KSbN2O8 (R-3), +1.5% biaxial strain in the (0001) plane | DFT-PBE | lattice parameter along the a axis: 4.680 angstrom | lattice constant c: 23.72 angstrom | density: 3.508 g cm⁻³ | average nearest-neighbor distance: 1.557 angstrom | distance from nitrogen to the closest atom in its first coordination shell: 1.241 angstrom | longest center-to-vertex distance in the N coordination polyhedron: 1.241 angstrom
fcc gold | revPBE | near-Fermi-level density of states (DOS, window half-width ≈ 0.2 eV): 0.292 states/eV per atom | average vF: 13.25 10⁵ m/s
ordered GaP0.5Sb0.5 (P3m1, no. 156), -1% biaxial strain parallel to (0001) | DFT-PBE | strain component in the direction normal to (0001): 0.361 %
lithium calcium silicide Li2CaSi (P4/mmm, no. 123), P4/mmm-ordered, unlike-pair fraction 67% | DFT-PBE | near-Fermi-level density of states (DOS, window half-width ≈ 0.4 eV): 0.712 states/eV per atom | energy relative to the Fm-3m ordering: 250.7 meV per atom